DFT results

Compound & Space group & Theory & Mixing enthalpy with respect to P2/m PdAgO2 and P2/m PtAgO2 [meV per atom] \\
\hline
PdPtAg2O4 & P2/m & DFT (LDA) & 15.78 \\